First-principles data

Formula, System, Theory, Remark, Result
Ge(100)-(2×1):H with one H per dimer atom, "etch step (*Ge)2(*GeH)Ge(OCH3) + H2O(g) → (*Ge)2Ge(OCH3)(OH) + *GeH2 (H2O breaking the Ge-Ge dimer bond), 1.28 nm² cell", transition-state theory on rev-vdW-DF2//r²SCAN+rVV10, r2SCAN+rVV10 missed its lab check on barriers, common logarithm of the rate in s⁻¹ per empty site for crossing the barrier from the gas at 1 Torr and 25 °C -10.6; common logarithm of the rate in s⁻¹ per empty site for crossing the barrier from the gas at 1 Torr and 250 °C -4.8; common logarithm of the rate in s⁻¹ per empty site for crossing the barrier from the gas at 1 Torr and 600 °C -1.6; log10 of the elementary-step rate constant in s⁻¹ from the adsorbed state at T = 25 °C -6.9; log10 of the elementary-step rate constant in s⁻¹ from the adsorbed state at T = 250 °C 1.2; log10 of the elementary-step rate constant in s⁻¹ from the adsorbed state at T = 600 °C 5.6
low-cristobalite SiO2(101) with 4.9 F per nm², "ligand transfer F* + BF2Cl → Cl* + BF3, which hands Cl to a top Si atom (originally bonded to 3 O and 1 F), 1.63 nm² cell", transition-state theory on ωB97M-V//r²SCAN+rVV10, r2SCAN+rVV10 missed its lab check on barriers, "log10 of the pseudo-first-order rate constant in s⁻¹ per free site, from the gas at 1 Torr and 150 °C -12.0; log10 of the pseudo-first-order rate constant in s⁻¹ per free site, from the gas at 1 Torr and 250 °C -9.6; log10 of the pseudo-first-order rate constant in s⁻¹ per free site, from the gas at 1 Torr and 350 °C -7.9; log10 k_ads→TS (s⁻¹) at 150 °C, adsorbed state as reactant -4.4; log10 k_ads→TS (s⁻¹) at 250 °C, adsorbed state as reactant -1.4; log10 k_ads→TS (s⁻¹) at 350 °C, adsorbed state as reactant 0.6"